{"formula": "chalcopyrite GaAlN2", "xc": "CHGNet 0.3.0+D3(BJ) (machine-learned potential)", "atomic volume [A^3/atom]": 11.0}
{"formula": "orthorhombic Sn3HfO8", "sg": "Immm", "xc": "PBEsol", "remark": "without LO-TO splitting", "top zone-centre optical mode [1/cm]": 757}
{"formula": "trigonal ZrNbCGa", "sg": "P-3m1", "xc": "LDA", "DOS near EF (about ±0.2 eV) [states/eV per atom]": 0.290}
{"formula": "Zr4InC2Se", "sg": "P-6m2", "xc": "LDA", "atomic volume [A^3/atom]": 16.7}
{"formula": "monoclinic CdZn5SSe5", "sg": "Cm", "case": "shear strain of +1.2% between the [001] and [010] directions", "xc": "PBEsol", "remark": "doubtful", "mean electronic dielectric constant ε∞": 7.149, "long-wavelength index of refraction (isotropic average)": 2.674}
{"formula": "orthorhombic Y2ZnSi", "sg": "Amm2", "xc": "rev-vdW-DF2", "remark": "doubtful: it includes the strain energy of another functional's geometry", "E_f [eV atom⁻¹]": -0.63}
{"formula": "rhombohedral CdGa4P4Se", "sg": "R3m", "case": "shear strain of +5.4% between the [1-100] and [11-20] directions", "xc": "HSE06", "computed Eg^dir [eV]": 1.872, "elastic strain energy [meV/atom]": 9.871, "shearing stress [GPa]": 2.686}
{"formula": "Ti3VC2Si2", "sg": "P3m1", "xc": "MACE-MPA-0 (machine-learned potential)", "Hill shear modulus [GPa]": 106.0, "isotropic Young's modulus in the Voigt–Reuss–Hill (VRH) scheme [GPa]": 262.8, "elastic stiffness constant C11 [GPa]": 311.6, "elastic stiffness constant C12 [GPa]": 121.3, "elastic stiffness constant C13 [GPa]": 101.2, "elastic stiffness constant C33 [GPa]": 254.6}
{"formula": "Cs2AsOF5", "sg": "I4mm", "xc": "r2SCAN+D3(BJ)-ATM", "electron effective mass [m0]": 0.81}
{"formula": "orthorhombic Ba2PdO4", "sg": "Cmmm", "xc": "r2SCAN+D3(BJ)", "atomic volume [A^3/atom]": 19.3}
{"formula": "cubic NiAlSn", "sg": "F-43m", "xc": "PBEsol", "E_f [eV atom⁻¹]": -0.39}
{"formula": "monoclinic Pb4STe3", "sg": "C2/m", "case": "uniaxial strain ε = -1.5% along [010]", "xc": "r2SCAN", "elastic strain energy [meV/atom]": 1.197, "uniaxial stress (tension positive) [GPa]": -0.783}
{"formula": "tetragonal MgGdPtGe2", "sg": "I-4m2", "xc": "r2SCAN", "softest optical mode frequency at q = 0 (negative if unstable) [1/cm]": 73.14}
{"formula": "tetragonal Sn4S5", "sg": "I4/m", "case": "(110) plane strained biaxially by +1.2%", "xc": "r2SCAN+D3(BJ)", "atomic volume [A^3/atom]": 24.4}
{"formula": "Sn7STe6", "sg": "R-3m", "xc": "PBEsol", "remark": "without LO-TO splitting", "top zone-centre optical mode [1/cm]": 184}
{"formula": "cubic Zr6PdIn", "sg": "Pm-3", "xc": "HSE12", "atomic volume [A^3/atom]": 21.4}
{"formula": "InAlGa2P3As", "sg": "Pm", "xc": "HSE06", "average nearest-neighbor distance around Ga (CN = 4) [Å]": 2.416, "average nearest-neighbor distance around Al (CN = 4) [Å]": 2.402}
{"formula": "monoclinic AlInGa2N2As2", "sg": "Pm", "case": "(001) plane strained biaxially by +1.5%", "xc": "PBEsol", "remark": "without LO-TO splitting", "top zone-centre optical mode [1/cm]": 569}
{"formula": "monoclinic CsAlSe2", "sg": "C2/c", "xc": "optB88-vdW", "electron effective mass [m0]": 0.27}
{"formula": "orthorhombic GeHf3C3Sn", "sg": "Amm2", "xc": "PBEsol", "softest optical mode frequency at q = 0 (negative if unstable) [1/cm]": 37.24}
{"formula": "rock-salt magnesium selenide", "case": "uniaxial strain ε = -3% along [111]", "xc": "r2SCAN", "remark": "without LO-TO splitting", "top zone-centre optical mode [1/cm]": 193}
{"formula": "NaZn2GaO4", "sg": "I-42m", "xc": "r2SCAN", "softest optical mode frequency at q = 0 (negative if unstable) [1/cm]": 143.3, "mean electronic dielectric constant ε∞": 3.597, "long-wavelength index of refraction (isotropic average)": 1.897, "refractive index difference ne − no": 0.001}
{"formula": "tetragonal CsRb2ReO4", "sg": "I-4", "xc": "r2SCAN", "remark": "without LO-TO splitting", "top zone-centre optical mode [1/cm]": 856}
{"formula": "hexagonal LaCu2Ni3", "sg": "P6/mmm", "xc": "HSEsol", "softest optical mode frequency at q = 0 (negative if unstable) [1/cm]": 41.19}
{"formula": "orthorhombic TaPd2", "sg": "Cmcm", "xc": "PBEsol", "E_f [eV atom⁻¹]": -0.47}
{"formula": "LaPtAsO6", "sg": "P312", "xc": "QSGW", "computed Eg^dir [eV]": 5.582}
{"formula": "CdGe2Cl6", "sg": "C2/m", "xc": "DD-RSH-CAM+SOC", "computed Eg^dir [eV]": 5.077}
{"formula": "cubic MnCo3Se4", "sg": "P-43m", "xc": "revTPSS", "remark": "doubtful: the run may have ended in a false, metastable or unconverged electronic or spin state", "DOS near EF (about ±0.4 eV) [states/eV per atom]": 1.059, "spin polarization ratio near the Fermi energy [%]": -14.41, "maximum atom-resolved spin moment [Bohr magnetons]": 3.246}
{"formula": "orthorhombic Sn4SiGe5", "sg": "Imm2", "case": "(010) plane strained biaxially by -3%", "xc": "PBEsol", "remark": "without LO-TO splitting", "top zone-centre optical mode [1/cm]": 360}
{"formula": "chalcopyrite zinc silicon nitride", "xc": "TASK", "hole conductivity effective mass (directional harmonic mean) [m0]": 1.180}
{"formula": "SrRhCl6", "sg": "R-3m", "xc": "MS0", "atomic volume [A^3/atom]": 28.6}
{"formula": "monoclinic SnPtS3Se", "sg": "Cm", "xc": "rVV10", "atomic volume [A^3/atom]": 22.7}